{"formula": "CaCs2I4", "sg": "I4/mmm, #139", "xc": "TASK", "remark": "doubtful", "hole effective mass (harmonic mean over directions) [m₀]": 2.235}
{"formula": "Mg2HgSeTe2", "sg": "Cm", "xc": "LDA", "remark": "doubtful", "hole effective mass (harmonic mean over directions) [m₀]": 0.573}
{"formula": "LiRbO", "sg": "P4/nmm, #129", "xc": "HSE06", "remark": "doubtful", "hole effective mass (harmonic mean over directions) [m₀]": 2.312}
{"formula": "HfNF", "sg": "R-3m, #166", "xc": "BLYP", "hole effective mass (harmonic mean over directions) [m₀]": 1.439}
{"formula": "Pt2RbCsFr2H4", "sg": "Amm2, #38", "xc": "r²SCAN+SOC", "remark": "doubtful", "hole effective mass (harmonic mean over directions) [m₀]": 2.690}
{"formula": "Li2BrClF8", "sg": "P-4, #81", "xc": "r²SCAN+D3(BJ)-ATM", "remark": "doubtful: it relaxed to a cell whose proportions differ from the given one's by over 8%", "hole effective mass (harmonic mean over directions) [m₀]": 3.537, "highest zone-center phonon frequency of the computed cell [cm⁻¹]": 590.4, "mixing energy relative to LiBrF4 and LiClF4 in the I-4 structure [meV/atom]": 1.093}
{"formula": "ScAs3Se6", "sg": "R3m, #160", "xc": "LDA", "hole effective mass (harmonic mean over directions) [m₀]": 0.538}
{"formula": "CaB2Se4", "sg": "Cccm, #66", "xc": "HISS+SOC", "remark": "doubtful", "hole effective mass (harmonic mean over directions) [m₀]": 0.497}
{"formula": "Ti3ZrMg2O10", "sg": "Cm, #8", "xc": "r²SCAN", "remark": "doubtful", "hole effective mass (harmonic mean over directions) [m₀]": 3.723}
{"formula": "HgZnCaF6", "sg": "Imm2, #44", "xc": "HSE06", "remark": "doubtful", "hole effective mass (harmonic mean over directions) [m₀]": 4.379}
{"formula": "GaAlNa2S4", "sg": "I-4, #82", "xc": "PBEsol", "hole effective mass (harmonic mean over directions) [m₀]": 0.692, "Voigt–Reuss–Hill shear modulus [GPa]": 11.42, "aggregate Young's modulus Y (VRH) [GPa]": 30.98, "elastic modulus C11 [GPa]": 80.66, "elastic modulus C12 [GPa]": 29.27}
{"formula": "BTaO4", "sg": "F-43m, #216", "xc": "HSE06", "remark": "doubtful", "hole effective mass (harmonic mean over directions) [m₀]": 1.796}
{"formula": "Pb2Cd2STe3", "sg": "P3m1, #156", "xc": "vdW-DF3-opt1", "remark": "doubtful", "hole effective mass (harmonic mean over directions) [m₀]": 0.551}
{"formula": "Au4K2Rb4BrCl", "sg": "Imm2, #44", "xc": "r²SCAN+D4", "hole effective mass (harmonic mean over directions) [m₀]": 0.312}
{"formula": "Pb5S2SeTe2", "sg": "C2/m, #12", "xc": "WC", "hole effective mass (harmonic mean over directions) [m₀]": 0.144}
{"formula": "HgNa2K2As2", "sg": "R-3m, #166", "xc": "LDA", "remark": "doubtful", "hole effective mass (harmonic mean over directions) [m₀]": 0.997}
{"formula": "In3P2As", "sg": "Cm", "xc": "HSE06", "hole effective mass (harmonic mean over directions) [m₀]": 0.147}
{"formula": "Fr2KYI6", "sg": "Fm-3m", "xc": "LDA+SOC", "hole effective mass (harmonic mean over directions) [m₀]": 1.007, "Voigt–Reuss–Hill shear modulus [GPa]": 4.20, "aggregate Young's modulus Y (VRH) [GPa]": 11.58, "elastic modulus C11 [GPa]": 39.37, "elastic modulus C12 [GPa]": 4.46}
{"formula": "YScS3", "sg": "C2/m", "xc": "rVV10", "hole effective mass (harmonic mean over directions) [m₀]": 1.062, "Voigt–Reuss–Hill shear modulus [GPa]": 18.62, "aggregate Young's modulus Y (VRH) [GPa]": 48.17, "highest zone-center phonon frequency of the computed cell [cm⁻¹]": 327.8, "mixing energy relative to Sc2S3 and Y2S3 in the P-3m1 structure [meV/atom]": 14.46, "Poisson's ratio (Voigt–Reuss–Hill average)": 0.294}
{"formula": "RbKLi2Se2", "sg": "P4mm", "xc": "PBEsol", "hole effective mass (harmonic mean over directions) [m₀]": 0.905, "Voigt–Reuss–Hill shear modulus [GPa]": 14.78, "aggregate Young's modulus Y (VRH) [GPa]": 36.91, "elastic modulus C11 [GPa]": 49.87, "elastic modulus C12 [GPa]": 10.52}
{"formula": "ordered In0.5Ga0.5Se", "sg": "Cc, #9", "xc": "r²SCAN", "hole effective mass (harmonic mean over directions) [m₀]": 0.482, "highest zone-center phonon frequency of the computed cell [cm⁻¹]": 263.6}
{"formula": "Li4Cs2Br5Cl", "sg": "I-42m, #121", "xc": "PBEsol", "remark": "doubtful", "hole effective mass (harmonic mean over directions) [m₀]": 1.588}
{"formula": "MgZn3CdTe5", "sg": "P1", "xc": "LDA", "hole effective mass (harmonic mean over directions) [m₀]": 0.203}
{"formula": "RhInF6", "sg": "R-3, #148", "xc": "WC", "remark": "doubtful", "hole effective mass (harmonic mean over directions) [m₀]": 6.014}